DFT-r2SCAN gives cubic Cu1 La1 Ni4 in F-43m a DOS within ~0.4 eV of EF of 0.968 states/eV per atom.
DFT-PBEsol gives orthorhombic Ag1 Ba2 Ga3 in Fmmm a DOS within ~0.4 eV of EF of 0.734 states/eV per atom.
AM05 gives a neutral indium interstitial in tetragonal ordered MgIn4.5Ga0.5 in P4/mmm (24-atom supercell) (remark: doubtful) a DOS within ~0.4 eV of EF of 0.391 states/eV per atom.
r²SCAN+D3(BJ) predicts that a neutral titanium interstitial in trigonal Pt4 S4 Se6 Ti1 in P3m1 (45-atom supercell) has a DOS within ~0.4 eV of EF of 0.331 states/eV per atom.
HSE03 gives a mercury-on-indium substitution in fluorite-type PtIn2 (1 out of 16) a DOS within ~0.4 eV of EF of 0.365 states/eV per atom.
DFT-PBEsol predicts that orthorhombic Al4 Nb11 Re1 in Immm (close dopant pair) has a DOS within ~0.4 eV of EF of 1.109 states/eV per atom and a pair binding energy (negative = bound) of -0.019 eV.
SCAN gives a tin-on-zinc substitution (5-fold site) in tetragonal Al2 Ca1 Zn2 in P4/nmm (25% Sn substitution) a DOS within ~0.4 eV of EF of 0.280 states/eV per atom.
SCAN gives tetragonal Mg1 Sc1 Zr1 in P4/nmm a DOS within ~0.4 eV of EF of 0.919 states/eV per atom.
HISS gives a palladium-on-nickel substitution in tetragonal calcium nickel nitride (CaNiN) in P42/mmc (25% Pd substitution) a DOS within ~0.4 eV of EF of 0.362 states/eV per atom.
r²SCAN+D3(BJ)-ATM gives a neutral titanium interstitial in hexagonal C1 In1 Ti1 V1 in P63mc (32-atom supercell) (remark: doubtful: a missing or small moment may come from starting with too little spin, or none) a DOS within ~0.4 eV of EF of 0.551 states/eV per atom.
DFT-HSE06 gives orthorhombic Sn1 Ti17 in Pmmm (middle pair) a DOS within ~0.4 eV of EF of 0.627 states/eV per atom.
r²SCAN+rVV10 predicts that cubic Co1 Ge1 Ni1 Zn1 in F-43m has a DOS within ~0.4 eV of EF of 0.303 states/eV per atom, a spin polarisation of the electronic states near the Fermi level of 6.94 % and a highest spin moment of any atom of 1.260 Bohr magnetons.
DFT-HSE06 predicts that an antimony-on-scandium substitution in hexagonal scandium monotelluride (ScTe) in P63/mmc (1 out of 16) has a DOS within ~0.4 eV of EF of 0.492 states/eV per atom.
HISS predicts that a neutral vacant tellurium site in trigonal Ir1 Pd2 Te6 in P-31m (27-atom supercell) has a DOS within ~0.4 eV of EF of 0.302 states/eV per atom.
DFT-HSE06 predicts that monoclinic Pd3 Ti2 in C2/m has a DOS within ~0.4 eV of EF of 0.492 states/eV per atom.
DFT-HSE06 predicts that tetragonal Co25 Pb2 in I4/mmm (middle pair) (remark: doubtful: the cells may be in different spin or electronic states, so their differences needn't come from the stated change) has a DOS within ~0.4 eV of EF of 0.277 states/eV per atom, a spin polarisation of the electronic states near the Fermi level of -12.44 %, a total magnetization of the cell of 47 Bohr magnetons and a highest spin moment of any atom of 2.108 Bohr magnetons.
DFT-r2SCAN gives orthorhombic Pt5 Zn3 in Cmmm a DOS within ~0.4 eV of EF of 0.478 states/eV per atom.
DFT-r2SCAN gives a silver-on-rhodium substitution in rhombohedral Ni2 Rh1 Sc4 Zn1 in R-3m (1 out of 4) a DOS within ~0.4 eV of EF of 0.642 states/eV per atom.
MS1 predicts that a neutral gallium-on-aluminum antisite in tetragonal Al1 Ca1 Ga3 in I4mm (25-atom supercell) has a DOS within ~0.4 eV of EF of 0.222 states/eV per atom.
rVV10 predicts that a neutral Mo vacancy (site 1 of 2) in Mo2VSnS8 in P3m1 (36-atom cell) has a DOS within ~0.4 eV of EF of 0.260 states/eV per atom, a spin polarisation of the electronic states near the Fermi level of -20.40 %, a total magnetization of the cell of 2.546 Bohr magnetons and a highest spin moment of any atom of 0.826 Bohr magnetons.
DFT (LDA) predicts that a neutral C interstitial in YCu4Ga8 in C2/m (26-atom cell) has a DOS within ~0.4 eV of EF of 0.278 states/eV per atom.
optB86b-vdW gives neutral hydrogen in an interstitial position in orthorhombic Al6 Cu1 Ni4 Rh1 in Amm2 (24-atom supercell) a DOS within ~0.4 eV of EF of 0.353 states/eV per atom.
HSE12s gives a neutral manganese-on-magnesium antisite in tetragonal Mg1 Mn1 Pd6 in I4mm (32-atom supercell) (remark: doubtful: the cells may be in different spin or electronic states, so their differences needn't come from the stated change) a DOS within ~0.4 eV of EF of 0.390 states/eV per atom, a spin polarisation of the electronic states near the Fermi level of -42.88 % and a total magnetization of the cell of 27.47 Bohr magnetons.
SOGGA predicts that neutral oxygen in an interstitial position in cubic Ag1 In2 in Fm-3m (24-atom supercell) has a DOS within ~0.4 eV of EF of 0.351 states/eV per atom.
DFT-PBEsol predicts that an indium-on-silicon substitution in orthorhombic Ba2 Ga3 Si1 in Fmmm (1 out of 4) has a DOS within ~0.4 eV of EF of 0.556 states/eV per atom.
vdW-DF-cx gives orthorhombic Co1 Si1 Zr1 in Pnma a DOS within ~0.4 eV of EF of 0.710 states/eV per atom.
HSEsol predicts that a silver-on-copper substitution in cubic Al7 Cu1 in Fm-3m (12.5% Ag substitution) (remark: doubtful: the k-mesh, or the interpolation on it, may be too coarse) has a DOS within ~0.4 eV of EF of 0.309 states/eV per atom.
DFT-r2SCAN predicts that a cobalt-on-iron substitution in tetragonal Fe2 Mo1 V5 in I4/mmm (12.5% Co substitution) (remark: doubtful) has a DOS within ~0.4 eV of EF of 0.743 states/eV per atom, a spin polarisation of the electronic states near the Fermi level of 12.09 %, a total magnetization of the cell of 4.4 Bohr magnetons and a highest spin moment of any atom of 2.167 Bohr magnetons.
r²SCAN-L predicts that a nickel-on-copper substitution in orthorhombic Cu1 P1 Se1 in Pnma (1 out of 8) has a DOS within ~0.4 eV of EF of 0.284 states/eV per atom.
HLE17 predicts that a molybdenum-on-vanadium substitution in tetragonal C1 N2 Ti2 V1 in I4/mmm (1 out of 5) has a DOS within ~0.4 eV of EF of 0.493 states/eV per atom.
DFT-HSE06 gives monoclinic Mo1 Se7 Te1 Ti2 Zr1 in Pm a DOS within ~0.4 eV of EF of 0.268 states/eV per atom.
DFT-HSE06 gives a zinc-on-gold substitution (4-fold site) in monoclinic Au3 Ba1 Ge1 in C2/m (1 out of 18) a DOS within ~0.4 eV of EF of 0.345 states/eV per atom.